compound; symmetry; system; method; electronic density of states near the Fermi level (within about 0.2 eV) [states/eV per atom]; Fermi-surface average of v_F [10⁵ m/s]; average in-plane normal stress (+ tensile, − compressive) [GPa]
hcp Cu; P63/mmc; +2% biaxial strain in the (0001) plane; r2SCAN meta-GGA; 0.309; 10.41; 5.332